Simulation summary

Within spin-polarised G₀W₀@r2SCAN+U, jacobsite (Fe₂MnO₄) (start: r²SCAN+U) is found to have a margin from the conduction edge up to the lowest empty d level by G0W0 from r2SCAN+U of 0.00 eV.
Ti2VO5 (space group C2/c) (start: r²SCAN+U) was studied in spin-polarised G₀W₀@r2SCAN+U, where its margin from the conduction edge up to the lowest empty d level by G0W0 from r2SCAN+U equals 0.00 eV.
AgNi₂O₆Te (space group P1) (start: r²SCAN+U) was studied in spin-polarised G₀W₀@r2SCAN+U, where its margin from the conduction edge up to the lowest empty d level by G0W0 from r2SCAN+U equals 0.00 eV.